Calculated properties

| Formula | Case | Functional | Remark | Result |
|---|---|---|---|---|
| second intermediate in the aqueous cleavage of the Ti-O bond of Ti(OH)2F-OTi(OH)3 (a cluster model of TiO2) by HF with H3O⁺ | 3 further explicit waters, etchant at 1 mol/L, its parts already together, a path on which the metal first binds the new group; at this point: with the bond whole and a new group other than water on the metal | B3LYP-D4/C-PCM | - | length of the Ti–O bond to the leaving group 2.075 Å |
| a-InGaZnO (In:Ga:Zn = 4:2:3) | O atom (bonded to 4 In; 3.35 Å from the defect) at an O vacancy (charge +2; the missing O was bonded to 2 In, 1 Ga and 1 Zn; nearest metals Zn at 2.0 Å, In at 2.3 Å, In at 2.4 Å, Ga at 2.5 Å and Ga at 2.7 Å) | DFT (r2SCAN) | such values missed their lab check; a learned potential made the glass | ¹⁷O quadrupolar coupling constant C_Q -2.87 MHz; EFG asymmetry parameter η 0.42 |
| Mo(110) (clean surface) | reaction Mo(NtBu)2(NMe2)2 → Mo(NtBu)(NMe2)2* + NtBu* (Mo(NtBu)2(NMe2)2 = bis(tert-butylimido)bis(dimethylamido)molybdenum), 10 Pa gas pressure, 1.54 nm² cell | transition-state theory on optB88-vdW//r²SCAN+rVV10 | r2SCAN+rVV10 missed its lab check on sticking probabilities | Arrhenius activation energy referenced to the adsorbed state at 250 °C 0.44 eV; log10(k/s⁻¹) from the adsorbed state at 250 °C 9.5; log10 of the rate constant of the reverse reaction in s⁻¹ at 250 °C 1.0; decadic logarithm of the reaction probability per incident molecule at 250 °C 0.0 |
| H-terminated Si(110) (one H per surface Si atom) | loss peak (mostly the Si-H stretch of SiH bonded to three Si) in the infrared difference spectrum (after less before, reacting groups only, field normal to the surface, 20 cm-1 line width) of the step Si-H* + HfCl4 → Si-HfCl3* + HCl, simulation cell of 1.3 nm² | r²SCAN+rVV10 | not checked against measurements; this method's intensities are noisy on Si and Ge, and weak ones by twofold or more; the product may have lower forms | loss of infrared intensity per cell, expressed as that of a single line of equal height 9.4 km/mol |